Crystal	Symmetry	Functional	Result
Be1 Cd1 S2	No. 26	r2SCAN	hole effective mass along the a axis 0.33 m₀; effective mass of holes in the b direction 2.3 m₀; m$_{h}$* along c 2.4 m₀
O8 Ti3 V1	No. 21	r²SCAN+U	m$_{h}$* along c 3.8 m₀; hole effective mass along the a axis 6.2 m₀
C$_{24}$H$_{14}$	No. 14	r²SCAN+rVV10	effective mass of holes in the b direction 1.7 m₀; m* of holes at 15° from the a-axis 21 m₀
C$_{20}$H$_{18}$N$_{2}$O$_{2}$S$_{2}$	No. 2	r²SCAN+rVV10	valence-band hole effective mass at an angle of 32° to the reciprocal axis a* 2.0 m₀; hole effective mass at 13° from [10$\bar{1}$] 3.3 m₀; m$_{h}$* (5° from b*) 19 m₀
Dy3 Li4 S8 Tm1	No. 166	r2SCAN	hole effective mass m$_{h}$* in the (001) plane 2.2 m₀; m$_{h}$* along c 0.45 m₀
Au1 K3 Se2	No. 167	r²SCAN+rVV10	hole effective mass m$_{h}$* in the (001) plane 14 m₀; m$_{h}$* along c 2.4 m₀
barium indium oxide (Ba$_{2}$In$_{2}$O$_{5}$)	No. 12	r2SCAN	effective mass of holes in the b direction 1.6 m₀; hole effective mass along the a axis 3.2 m₀; hole effective mass perpendicular to the ab plane 9.8 m₀
Cl6 Cu1 S2	No. 2	r²SCAN+rVV10	hole effective mass at 2° from [111] 1.7 m₀; hole effective mass at 22° from [11$\bar{1}$] 12 m₀; hole effective mass at 26° from [1$\bar{1}$0] 18 m₀
magnesium fluoroborate (Mg(BF$_{4}$)$_{2}$)	No. 12	r²SCAN+rVV10	effective mass of holes in the b direction 6.5 m₀; m$_{h}$* (39° from c*) 7.1 m₀
Cs2KHfOF5	I4mm	r2SCAN	hole effective mass m$_{h}$* in the (001) plane 3.1 m₀
B5 Cd1 K3 O10	No. 14	r2SCAN	hole effective mass perpendicular to the ab plane 7.3 m₀; hole effective mass along the a axis 16 m₀; effective mass of holes in the b direction 35 m₀
Bi1 O8 Pu1 Y2	No. 65	r2SCAN	hole effective mass along the a axis 0.30 m₀; m$_{h}$* along c 1.4 m₀